Simulation summary

Within TASK, extra In atom at an interstitial site near the amorphous HfO2/amorphous In3GaZn2O8 interface (2.3 Å into the amorphous In3GaZn2O8 from interface 1, bonded to 5 O at charge +3, bonded to 1 In + 4 O at charge +1) (remark: one site in one model; the glass itself may hold the carrier; includes a wider rearrangement of the stack; the same calculation in HSE06 missed its lab check) is found to have a (+3/+1) charge transition level above the VBM of amorphous In3GaZn2O8 of 1.46 eV.